Simulation summary

According to DFT (r2SCAN), Ba2Pd2Ga3 (space group C2/m) has a bulk modulus B0 of 59 GPa.
At the DFT (r2SCAN) level, Cr2GeVS6 (space group R3) shows a bulk modulus B0 of 95 GPa.
At the DFT (r2SCAN) level, Au5Pd5Y2 (space group C2/m) shows a bulk modulus B0 of 139 GPa.
According to DFT (r2SCAN), ordered Sr0.05Ca0.95 (space group P4/mmm) has a bulk modulus B0 of 18 GPa.